Calculated properties

Experiment gives Sr(NO3)2 (Pa-3) a density of 2.989 g/cm³ (cubic, single crystal, 293 K). Within r2SCAN+rVV10, strontium dinitrate in Pa-3 is found to have a mass per unit volume of 3.08 g cm⁻³, a formation energy ΔEcp relative to the most competing phases of -354 meV per atom and a cohesive energy of 4.41 eV/atom.
Within PBEsol, Li2MgCl4 in Pc is found to have a volume per atom of 23.7 Å³ per atom.
Rb2SrBeI6 in Cmc21 was studied in r2SCAN, where its magnetic moment equals 0.00 μB/atom.
KLiMgS2 in I-4m2 was studied in r2SCAN+rVV10, where its magnetic moment equals 0.00 μB/atom.
HfSnS3 in Pnma (gap: G0W0, wavelength: 589, thickness: 500) was studied in r2SCAN with independent particles and G0W0's gap, where absorption reaches 1 per μm (remark: 0.47 eV above the gap), where its threshold energy hν for an absorption coefficient of 1 per micron equals 2.69 eV.
Rb7Au3O2 in I4/mmm was studied in r2SCAN+rVV10, where its mass per unit volume equals 4.95 g cm⁻³ and its cohesive energy equals 2.57 eV/atom.
When ZrO2 (P21/c) is measured, the cohesive energy is 7.59 eV per atom (atomization enthalpy at 298 K, from measured heats, thermochemical cycle). When ZrO2 (phase not stated) is measured, the density is 5850 kg/m³, or 5.85 g/cm³. rutile-type zirconium oxide was studied in r2SCAN, where its mass per unit volume equals 5.30 g cm⁻³, its formation energy ΔEcp relative to the most competing phases equals 62 meV per atom and its cohesive energy equals 7.47 eV/atom.
Within r2SCAN, LaAuSiH in P3m1 is found to have a phonon-limited resistivity at 300 K along the most conductive direction (r2SCAN) of 31.66 μΩ cm, a resistivity anisotropy ρ_max/ρ_min (r2SCAN) of 2.82, an electrical resistivity due to phonon scattering at 77 K, calculated with Ziman's formula and the r2SCAN functional of 9.73 μΩ cm, a r2SCAN relative temperature coefficient of the electron-phonon resistivity, d(ln ρ)/dT, at 300 K of 0.401 % per K, a Drude mean free time of electrons at 300 K from the r2SCAN functional of 5.0 fs and a Drude plasma frequency calculated with r2SCAN of 4.20 eV.